Calculated properties

formula; symmetry; case; theory; substitutional energy [eV]
Pb3 S2 Se1; P-1; P substitutional on S (site 3 of 3), on 1 of 12 sublattice sites; SevenNet-0 (machine-learned potential); 1.4
Ni3 Pb2 S2; R-3m; Cd substitutional on Pb (8-fold site), on 1 of 8 sublattice sites; PBEsol; 0.0